compound  symmetry  case  functional  remark  result  experiment
SiC  P63mc  As on Si's site, site 2b at 1/3 2/3 0.31  r2SCAN with HSE06 band edges  further charges may be stable  (1+/0) charge transition level above the VBM 2.80 eV; (1+/0) charge transition level below the CBM 0.07 eV  SiC (4H, P63mc): defect level below the conduction band 0.0668 eV (for As, donor, hexagonal site), defect level below the conduction band 127 meV (for As, donor, cubic site)
HLiO3PTl  C2, No. 5  substitutional N impurity at the O site (N_O), multiplicity 4, Wyckoff letter c, fractional position 0.15, 0.56, 0.59  DD-RSH-CAM  -  (1+/0) charge transition level above the VBM 2.10 eV; (1+/0) charge transition level below the CBM 4.25 eV; (0/1-) charge transition level above the VBM 2.86 eV; (0/1-) charge transition level below the CBM 3.49 eV  -
CsCuS4  P2_12_12_1, No. 19  substitutional P impurity at the S site (P_S), on the 4a site, fractional coordinates 0.15, 0.36, 0.85  r2SCAN+rVV10 with HSE06 band edges  -  (1+/0) charge transition level above the VBM 0.71 eV; (1+/0) charge transition level below the CBM 2.13 eV; (0/1-) charge transition level above the VBM 1.53 eV; (0/1-) charge transition level below the CBM 1.32 eV  -
Ag2PSe3  P212121  interstitial H  r2SCAN with HSE06 band edges  further charges may be stable  (1+/1-) charge transition level above the VBM 0.84 eV; (1+/1-) charge transition level below the CBM 1.03 eV  -
B-tantala  -  Cu in an interstitial position (Cu_i)  HSE06  further charges may be stable  (3+/2+) charge transition level above the VBM 0.85 eV; (3+/2+) charge transition level below the CBM 3.85 eV; (2+/1+) charge transition level above the VBM 2.56 eV; (2+/1+) charge transition level below the CBM 2.14 eV; (1+/0) charge transition level above the VBM 4.67 eV; (1+/0) charge transition level below the CBM 0.03 eV  -
BrO4Y3  Cmcm, No. 63  substitutional N impurity at the O site (N_O), Wyckoff position 8f (0, 0.27, 0.09)  r2SCAN with HSE06 band edges  -  (3+/2+) charge transition level above the VBM 0.82 eV; (3+/2+) charge transition level below the CBM 4.95 eV; (0/1-) charge transition level above the VBM 2.32 eV; (0/1-) charge transition level below the CBM 3.46 eV  -
wurtzite AlN  P63mc  O on N's site next to a vacancy of N  PBE0  -  (2+/1+) charge transition level above the VBM 3.87 eV; (1+/0) charge transition level above the VBM 4.29 eV; (0/1-) charge transition level above the VBM 5.06 eV; (1-/2-) charge transition level above the VBM 5.56 eV  -
barium indium niobate  Fm-3m, No. 225  Ba vacancy (V_Ba)  r2SCAN with HSE06 band edges  further charges may be stable  (2+/1-) charge transition level above the VBM 0.50 eV; (2+/1-) charge transition level below the CBM 4.62 eV; (1-/2-) charge transition level above the VBM 0.72 eV; (1-/2-) charge transition level below the CBM 4.40 eV  -
BiGa2S4  P4/nnc, No. 126  substitutional F impurity at the S site (F_S)  HSE06  -  (1+/1-) charge transition level above the VBM 2.20 eV; (1+/1-) charge transition level below the CBM 1.10 eV  -
samarium iodate  P2_1/c, No. 14  substitutional N impurity at the O site (N_O), crystallographic site 4e, x/a = 0.36, y/b = 0.66, z/c = 0.05  HSE06  4f levels left out  (3+/2+) charge transition level above the VBM 0.22 eV; (3+/2+) charge transition level below the CBM 4.77 eV; (0/1-) charge transition level above the VBM 2.93 eV; (0/1-) charge transition level below the CBM 2.06 eV  -
monoclinic ZrO2  P21/c  Hf on Zr's site next to Mg on Zr's site  r2SCAN  -  (0/2-) charge transition level above the VBM 0.55 eV  -
KAsF6  R-3m  Si on As's site  r2SCAN with HSE06 band edges  further charges may be stable  (0/1-) charge transition level above the VBM 3.96 eV; (0/1-) charge transition level below the CBM 4.00 eV  -